MACE-MPA-0+D3(BJ) (machine-learned potential) predicts that a neutral P vacancy (site 4 of 5) in Ga5Al2P5As2 (space group Cm) (28-atom cell, from the pure elements) has a formation energy of 3.1 eV.

r2SCAN meta-GGA predicts that a neutral Cu antisite on the Zn site (site 1 of 3) in TaCu4Zn5 intermetallic (space group #123) (vs. pure elements, 40 atoms/cell) has a formation energy of 0.2 eV.